Computed values

## PtK₂Sb₂ [Cmcm]
DFT-HSE06 results
average volume per atom: 34 A^3/atom